First-principles data

With r2SCAN-L, we obtain for ordered Mg$_{0.75}$Hg$_{0.25}$S [P$\bar{4}$3m] a harmonic mean of the directional hole effective masses of 0.606 m0. With rVV10, we obtain for C$_{10}$F$_{4}$N$_{4}$S$_{4}$ [P2$_{1}$/c] (lattice fixed to that of C$_{10}$H$_{4}$N$_{4}$S$_{4}$) (remark: doubtful) a harmonic mean of the directional hole effective masses of 2.659 m0. Calculations on RbBrCl$_{2}$ [R$\bar{3}$m] (biaxially strained by +2% in the (0001) plane) with rMGGAC (remark: doubtful) yield a harmonic mean of the directional hole effective masses of 2.765 m0. With EV93, we obtain for Y2ScGaN4 [Pmmm] a harmonic mean of the directional hole effective masses of 0.355 m0. With HSE, we obtain for rhombohedral BiFeO3 [R3c] (+5.4% shear strain between [1-100] and [11-20]) (remark: doubtful) a harmonic mean of the directional hole effective masses of 1.795 m0. With r2SCAN+D3(BJ), we obtain for C$_{5}$H$_{5}$ClIN [P2$_{1}$/m] (-1.5% [001] uniaxial strain) a harmonic mean of the directional hole effective masses of 3.364 m0. With r²SCAN, we obtain for K$_{2}$Ge$_{2}$F$_{4}$ICl [Pm] (remark: doubtful) a harmonic mean of the directional hole effective masses of 1.794 m0. Calculations on AlB3P3As [Cm] with vdW-DF-C09 yield a harmonic mean of the directional hole effective masses of 0.345 m0.